Calculated properties

optB88-vdW//r2SCAN+rVV10 predicts that the reaction Ru(tmm)(CO)3 → Ru(tmm)(CO)2* + CO* (Ru(tmm)(CO)3 = tricarbonyl(trimethylenemethane)ruthenium) at a full inhibitor layer of trimethylamine (bound by NMe3 → C3H8N* + ½ H2; 3.2 per nm²) on bare Ru(0001) (1.57 nm² cell) (remark: not checked against measurements; other bonds change too; the inhibitors move aside, over an unknown barrier; the top may be a constrained point on the way into the layer) has an energy of the transition state with respect to the separated reactants of 0.74 eV and a transition-state destabilization by the inhibitor (positive if raised), inhibited minus uninhibited surface at their respective best sites of 3.89 eV. RPBE//r2SCAN+rVV10 predicts that the reaction HfCp2Cl2 → C10H9Cl2Hf* + H* (by C-H scission; HfCp2Cl2 = dichlorobis(cyclopentadienyl)hafnium) on clean Mo(110) surface (A = 1.12 nm² per cell) (remark: r2SCAN+rVV10 missed its lab check on barriers; from a constrained structure, not a true saddle) has an energy of the transition state with respect to the separated reactants of 0.25 eV. r2SCAN+rVV10 on rev-vdW-DF2 geometries gives an ordered monolayer of the thiol C8H18S (R-SH → RS* + H*, R = octyl, H* on a surface anion) on bare α-Al₂O₃(0001) slab (Γ = 3.41 molecules nm⁻², 2/cell) (remark: this kind of calculation missed its lab check; such changes were mostly too negative) a work function shift ΔΦ on coating (vacuum-level step, excluding band bending) of 1.11 eV. PBE0-D3(BJ)//ωB97X-D3(BJ) predicts that bond breaking in a free SiS molecule to give neutral Si and S atoms (remark: not checked against measurements) has a bond dissociation energy at 0 K of 6.16 eV. PBE0-D3(BJ)/SMD//B3LYP-D4 with no outer waters gives the aqueous conversion of [WO3F(OH)]²⁻ (distorted trigonal bipyramidal, singlet) to [WO3F(OH)(H2O)]²⁻ (octahedral, singlet) (water gained or lost referenced to the liquid) (remark: not checked against measurements) a ΔG° at 25 °C of 25.1 kJ mol⁻¹. r2SCAN+rVV10 gives one Bi atom on free-standing graphene with a Stone-Wales defect (remark: not checked against measurements) an out-of-plane migration barrier through the layer from the landing site of 8.54 eV. r²SCAN predicts that an O atom (bonded to 2 In and 2 Ga; 3.39 Å from the defect) at an O vacancy (charge 0; the missing O was bonded to 1 In, 1 Ga and 2 Zn; nearest metals Ga at 1.5 Å, Zn at 1.5 Å, In at 2.2 Å, Zn at 2.5 Å and Zn at 3.6 Å) in amorphous phase of InGaZnO₄ (3 K/ps quench) (remark: not checked against measurements; a learned potential made the glass; with the core hole its sign may differ) has an O 1s binding energy shift in the initial-state approximation, relative to the O mean in the pristine film of 0.04 eV and an O 1s BE shift (initial state only, same atom, defective minus pristine) of 0.09 eV. r2SCAN with HSE06 band edges predicts that the Ptᵢ defect in B-Ta₂O₅ (growth conditions chosen to minimise the dopant's formation energy, Pt chemical potential 0 eV referenced to the element) (remark: a lower state may be missing; not checked against measurements) has an E_f(q = +3, EF = E_VBM) of -4.51 eV, an E_f(q = +2, EF = E_VBM) of -2.11 eV, an E_f(q = +1, EF = E_VBM) of 1.07 eV and an E_f(q = 0, EF = E_VBM) of 3.36 eV. r2SCAN+rVV10 gives the reaction [C6H4N3]* + Mo(CO)6 → [C6H4N3]Mo(CO)5* + CO at a full inhibitor layer of benzotriazole (bound by benzotriazole + NH2* → C6H4N3* + NH3; 3.4 per nm²), less one molecule per cell, on amorphous Si₃N₄ with 4.3 NH₂ and 4.3 NH per 100 Å² of surface (A = 1.16 nm² per cell) (remark: not checked against measurements; its edge-sharing tetrahedra may be unusually reactive; one patch of a glass that a learned potential made; the slab has a lower form) an energy of the adsorbed products relative to the separated reactants of 0.37 eV. HSE06 gives the Sr_Hf defect in HfO₂ (Pca2₁) (lowest-energy structure taken separately for each charge) (remark: not checked against measurements) a thermodynamic transition level ε(0/-2) relative to the valence band maximum at a hydrostatic volumetric strain of -1.5% of 1.195 eV, a thermodynamic transition level ε(0/-2) relative to the valence band maximum at a hydrostatic volumetric strain of +1.5% of 1.195 eV, a defect level E(0/-2) − Ev, (001) biaxial strain of -2% of 1.236 eV, a defect level E(0/-2) − Ev, (001) biaxial strain of +2% of 1.140 eV, an ε(0/-2) − E_VBM under [100] uniaxial stress at -1% strain of 1.170 eV and an ε(0/-2) − E_VBM under [100] uniaxial stress at +1% strain of 1.214 eV. binary-encounter-Bethe (BEB) theory on Hartree-Fock orbitals with an ωB97M-V threshold gives gaseous HtBu-amd (name: N,N'-di-tert-butylacetamidine) (remark: not checked against measurements) a σ_ion (total, electron impact, 8 eV) of 0.0254 Å², a σ_ion (total, electron impact, 10 eV) of 0.423 Å², a σ_ion (total, electron impact, 12 eV) of 1.01 Å², a σ_ion (total, electron impact, 15 eV) of 3.12 Å², a σ_ion (total, electron impact, 20 eV) of 9.44 Å² and a σ_ion (total, electron impact, 30 eV) of 19.2 Å². r2SCAN+rVV10 predicts that tetragonal (P42/nmc) Hf₀.₅Zr₀.₅O₂ doped with 6.25 at.% Ti (cation basis) (Hf₁₅Zr₁₅Ti₂O₆₄ SQS supercell, one configuration, matched to the polar phase's (111) plane at -1% biaxial strain, own lowest-energy orientation) (remark: the tetragonal cell is distorted, and is tetragonal only on average) has an effective coordination of Ti atoms of 4.3, a mean interatomic distance from Ti to its bonded neighbors of 1.883 angstrom, an effective coordination of Hf atoms of 6.3, a mean interatomic distance from Hf to its bonded neighbors of 2.115 angstrom, an effective coordination of Zr atoms of 6.7 and a mean interatomic distance from Zr to its bonded neighbors of 2.149 angstrom. rev-vdW-DF2//r2SCAN+rVV10 gives the etch step (*O)SiF3 + CHF3(g) → *OCHF2 + SiF4(g) (CHF3 breaking the last Si-O back bond; once the site has reacted with 2 HF) on (101) face of low cristobalite (SiO₂) bearing 4.9 F atoms per nm² (simulation cell of 1.63 nm²) (remark: not checked against measurements) an E_ads = E(surface + reactant) − E(surface) − E(reactant) of -0.16 eV, a ΣE(isolated products) − ΣE(isolated reactants) of -0.07 eV, an energy of reaction from infinitely separated reactants to surface-bound products prior to desorption of -0.22 eV and an energy required to desorb the volatile reaction product of 0.15 eV. ωB97M-V//ωB97X-D3(BJ) predicts that removal of one neutral chlorine atom from gaseous AlCl₂(NH₂)⁻ to leave AlCl(NH₂)⁻ (remark: not checked against measurements) has a fragmentation energy at 0 K of 3.89 eV. r2SCAN+rVV10 gives the reaction C6H11O* + H2O → C6H12O + OH* at a full inhibitor layer of 3-hexyne (bound by hexyne + H* → C6H11*; 2.8 per nm²) on OH-covered Cu₂O(100) (5.6 bridging OH per nm²), a model for native Cu oxide (A = 1.43 nm² per cell) (remark: the reference surface relaxed to a lower form) a dTS(H–O) of the bond formed in the reaction of 1.53 angstrom, a dTS(O–Cu) of the bond formed in the reaction of 2.04 angstrom, a dTS(O–H) of the bond cleaved in the reaction of 1.02 angstrom, a shorter of the two scissile carbon–copper bond distances at the transition state of 1.98 angstrom, a longer of the two scissile C–Cu bond lengths in the TS geometry of 2.24 angstrom and a dTS(O–Cu) of the bond cleaved in the reaction of 2.44 angstrom. r2SCAN with semicore states gives an O atom (bonded to 2 In and 1 Ga at 1.81 to 2.50 Å) in amorphous phase of In-Ga-Zn-O with 2:2:1 cation stoichiometry (quenched structure 3, no defects) (remark: such values missed their lab check; a learned potential made the glass) a ¹⁷O QCC (C_Q) of 5.60 MHz.